Formula & Case & Theory & Remark & Result \\
\hline
a free-standing (-101) film of 8 cation layers cut from monoclinic (P21/c) ZrO2 & with 3 × (O replaced by 2 F) on each face per 35 Å² cell & one-shot HSE06 on r2SCAN+rVV10 orbitals and geometries & this method missed its lab check; the k-mesh can miss a band edge & E_vac − E_VBM(bulk) averaged over both surfaces 9.11 eV \\
free-standing Hf0.5Zr0.5O2 slab (parent phase: tetragonal P42/nmc, orientation: (100), cation layers: 8) & layered order with alternate Hf and Zr planes, 3.6 × 3.6 × 5.2 Å reference cell for indices, +3% biaxial lattice strain, no surface passivation & HSE06 on r2SCAN+rVV10 geometries & not checked against measurements; it may have no barrier to the lower form; only metastable; the k-mesh can miss a band edge & ionization energy averaged over both surfaces 7.23 eV; EA (average of both surfaces) 1.99 eV; theoretical band-gap energy (counting any surface states) 5.24 eV \\
a free-standing (010) film of 6 cation layers cut from monoclinic (P21/c) HfO2 & with 2 NH3 taken up on each face per 26 Å² cell & one-shot HSE06 on r2SCAN+rVV10 orbitals and geometries & not checked against measurements; sensitive to the arrangement of H; the k-mesh can miss a band edge & ionization energy averaged over both surfaces 5.33 eV; EA (average of both surfaces) 0.65 eV; theoretical band-gap energy (counting any surface states) 4.68 eV \\